Within HSE06 with spin-orbit coupling, Ta3Pt5Sb5 (C2) is found to have a minimum direct gap minus fundamental gap from HSE06 with spin-orbit coupling of 0.38 eV and a SOC-induced band gap narrowing (HSE06) of -0.01 eV.

Within HSE06 with spin-orbit coupling, thorium ditelluride (Pnma) is found to have a minimum direct gap minus fundamental gap from HSE06 with spin-orbit coupling of 0.00 eV and a SOC-induced band gap narrowing (HSE06) of 0.31 eV.

Within HSE06 with spin-orbit coupling, LaIrS3 (Pnma) is found to have a minimum direct gap minus fundamental gap from HSE06 with spin-orbit coupling of 0.11 eV and a SOC-induced band gap narrowing (HSE06) of 0.00 eV.

Tl7InO12 (R-3) was studied in HSE06 with spin-orbit coupling, where its minimum direct gap minus fundamental gap from HSE06 with spin-orbit coupling equals 0.04 eV and its SOC-induced band gap narrowing (HSE06) equals 0.02 eV.